First-principles data

When an O atom (bonded to 2 In and 1 Ga; 3.17 Å from the defect) at an O vacancy holding one H (charge +1; as H on metal; the missing O was bonded to 1 In, 1 Ga and 2 Zn; nearest metals Zn at 1.9 Å, Zn at 1.9 Å, In at 2.3 Å, Ga at 2.9 Å and Ga at 3.6 Å) in amorphous In-Ga-Zn oxide (In:Ga:Zn = 1:1:2) is calculated with HSE06 on r2SCAN geometries (remark: such values missed their lab check; a learned potential made the glass), the ¹⁷O C_Q is 5.02 MHz.

We ran r2SCAN on an O atom (bonded to 2 In and 2 Ga; 3.50 Å from the defect) at an O vacancy (charge +2; the missing O was bonded to 3 In; nearest metals In at 2.3 Å, In at 2.5 Å, In at 2.7 Å, Ga at 3.2 Å and Ga at 3.6 Å) in amorphous InGaZnO4 of low density (4.75 g/cm³) (remark: such values missed their lab check; a learned potential made the glass) and found that its ¹⁷O C_Q is 3.20 MHz and its quadrupolar asymmetry parameter η$_Q$ is 0.48.

When an O atom (bonded to 3 In and 1 Ga at 1.86 to 2.37 Å) in amorphous In-Ga-Zn oxide (In:Ga:Zn = 10:1:1) (defect-free, quenched sample 3) is calculated with r2SCAN with semicore states (remark: such values missed their lab check; a learned potential made the glass), the ¹⁷O C_Q is -3.00 MHz.

When an O atom (bonded to 3 In; 3.99 Å from the defect) at an O vacancy holding two H (charge +2; as one H on metal and a hydroxyl; the missing O was bonded to 3 In and 1 Zn; nearest metals In at 2.0 Å, In at 2.5 Å, In at 2.6 Å, Zn at 2.6 Å and In at 3.6 Å) in amorphous mixed oxide of indium, gallium and zinc in the atomic proportions 5:1:3 is calculated with r2SCAN (remark: such values missed their lab check; a learned potential made the glass), the ¹⁷O C_Q is 3.69 MHz and the quadrupolar asymmetry parameter η$_Q$ is 0.47.